First-principles data

PBEsol run on titanium (Ti) in P6₃/mmc, no. 194, Os_Ti at an edge ⟨a⟩ dislocation with a prismatic glide plane, Burgers vector 1/3⟨11-20⟩, line along [0001], glide plane (1-100), one defect per 9.2 Å of line finished: Os nearest-neighbour distance in bulk = 2.58 angstrom, Lowdin charge of Os, bulk = -0.09 e
PBEsol run on rhodium (Rh) in Fm-3m, no. 225, substitutional Os (Rh site) at the 1/2⟨110⟩ dislocation of edge character, Burgers vector 1/2⟨110⟩, line along ⟨112⟩, glide plane (111), one defect per 9.3 Å of line finished: distance between Os and its closest neighboring atom at the core = 2.56 angstrom, Löwdin charge on Os at the dislocation core = 0.26 e, distance from the dislocation core center to the most stable site = 1.3 angstrom, excess Voronoi volume of the lowest-energy site, evaluated in the undecorated dislocation core = 4.7 %